HSE gives orthorhombic IrRuVSi$_3$ (No. 25) a computed band gap of 0.00 eV.
HSE gives tetragonal V$_2$BiRbO$_6$ (No. 121) a computed band gap of 0.00 eV.
GW (G₀W₀@HSE06) predicts that rhombohedral Sn$_3$TiS$_7$Se (No. 160) has a computed band gap of 1.53 eV.
r2SCAN+D3(BJ) predicts that monoclinic Nb$_2$PtS$_6$ (No. 12) (under an applied pressure of 3 GPa) has a computed band gap of 0.00 eV.